compound & space group & functional & result \\
\hline
Ir2TiGe & I4/mmm & r²SCAN & bare intraband plasma frequency ħω_p 3.18 eV; lowest unscreened intraband plasma energy over electric-field directions 2.21 eV; first (lowest) plasmon energy 15.78 eV; fraction of incident sunlight absorbed by an opaque specimen 46 %; T$_{lum}$ (film thickness 10 nm) 19 %; spectral width of the indefinite-permittivity range 0.00 eV \\
triclinic Ag$_2$PbNpBr$_8$ & P$\bar{1}$, No. 2 & r2SCAN+U & 4d-projected electron count per Ag site in the occupied bands 9.9; occupied Ag 4d band center relative to the valence band maximum -2.19 eV; 6s-projected electron count per Pb site in the occupied bands 2.0; occupied Pb 6s band center relative to the valence band maximum -7.08 eV; 6p-projected electron count per Pb site in the occupied bands 1.3; 6d-projected electron count per Np site in the occupied bands 2.2 \\
orthorhombic CrMg$_{2}$CaN$_{4}$ & Pmn2$_{1}$, orthorhombic & r²SCAN & E above hull 24 meV/atom; cohesive energy E$_{c}$ 4.47 eV atom⁻¹; D$_{calc}$ 3.13 g/cm³ \\
Ni(NH3)2Cl2 & C2/m & r2SCAN+U+rVV10 & elastic stiffness C46 4.1 GPa \\